| Compound | System | Theory | Remark | Result |
|---|---|---|---|---|
| As dangling bond backed by one each of As, Ga and In, with an OH group added, near the interface of Al2O3 on As-terminated In0.5Ga0.5As(001) | 1.3 Å into the In0.5Ga0.5As from interface 2, the lower As-terminated (001) face of In0.5Ga0.5As against Al2O3 | HSE06 | one site in one model; the site was built around H, so may be tight; a lower structure may be missing; the passivant doesn't stay bonded at the defect; the defect moves or rebonds away from this site; its depth differs with its charge; not checked against measurements | passivation reaction energy (exothermic negative), exchanging atoms with O2 and H2 gas molecules, Fermi level at mid-gap of In0.5Ga0.5As -2.75 eV; reaction energy of passivation by H2O with 1/2 H2 released (negative if exothermic), EF at mid-gap of In0.5Ga0.5As -0.13 eV |
| Si_2O≡Si• dangling bond with added OH, near the HfSiO4/Si(001) interface | 0.7 Å into the Si from interface 1, the upper (001) face of Si against HfSiO4 | HSE06 | one site in one model; the site was built around H, so may be tight; a lower structure may be missing; not checked against measurements | ΔE of passivation with O2 and H2 molecular references at EF = E_midgap(Si), negative = exothermic -4.52 eV; energy of passivation by H2O with elimination of 1/2 H2 (EF midway between the Si VBM and CBM, negative if exothermic) -1.91 eV |